Computed values

Rh₇Ni₂La₃ in R3̄m, #166
functional: r2SCAN meta-GGA
heat of formation: -0.54 eV atom⁻¹

Ga₄Pt₃Y in P4/mmm, #123
functional: r2SCAN meta-GGA
PDOS(E_F) of yttrium 4d orbitals per eV per atom of Y: 0.70
PDOS(E_F) of platinum 5d orbitals per eV per atom of Pt: 0.27
PDOS(E_F) of gallium 4s orbitals per eV per atom of Ga: 0.062
PDOS(E_F) of gallium 4p orbitals per eV per atom of Ga: 0.35